Q: What does optB88-vdW//rev-vdW-DF2 give for the reaction Mo((CH3)3CN)2(N(CH3)2)2* → Mo((CH3)3CN)2(N(CH3)2)* + N(CH3)2* on Si-terminated tetragonal MoSi2(112) precovered with 15.7 Si per nm² (1.65 nm² of surface per periodic cell) (remark: the same calculation in rev-vdW-DF2 missed its lab check on clean surfaces' barriers; the surface itself rearranges; the layer rearranges into a lower form than its reference; the search may have missed a lower arrangement of the layer; the layer is metastable)?
A: The activation barrier from the adsorbed reactant is 0.23 eV and the energy of the transition state relative to the gas-phase reactant is -3.15 eV.

Task: estimate the ωB97M-V//ωB97X-D3(BJ) result for gaseous RhCp(py) (name: (cyclopentadienyl)(pyridine)rhodium) (remark: not checked against measurements; spin-contaminated; lacks the spin-orbit correction).
Answer: anion vertical detachment energy (the anion is rearranged) 1.78 eV

Q: What does rev-vdW-DF2 with spin-orbit coupling give for a 4-layer stack of WS2 in AbA BcB AbA BcB stacking (sites lettered from the bottom, anions in capitals, doped by two symmetric gates, carriers at 300 K, atoms held fixed) (remark: not checked against measurements; rough if the carriers fill a light pocket)?
A: The Fermi level minus the valence band maximum with 3×10¹³ holes per cm² is -93 meV, the Fermi level minus the valence band maximum with 1×10¹³ holes per cm² is -24 meV, the Fermi level minus the valence band maximum with 0.3×10¹³ holes per cm² is 20 meV, the Fermi level minus the conduction band minimum with 0.3×10¹³ electrons per cm² is -49 meV, the Fermi level minus the conduction band minimum with 1×10¹³ electrons per cm² is -13 meV and the Fermi level minus the conduction band minimum with 3×10¹³ electrons per cm² is 29 meV.

Task: estimate the harmonic transition-state theory on RPBE//rev-vdW-DF2 result for HCO* → CO* + H* on Rh(111).
Answer: log10 of the forward rate constant in s⁻¹ (200 °C) 10.2, log10 of the forward rate constant in s⁻¹ (300 °C) 10.8, log10 of the forward rate constant in s⁻¹ (400 °C) 11.2 and log10 of the backward rate constant in s⁻¹ (300 °C, per site at unit coverages) -0.7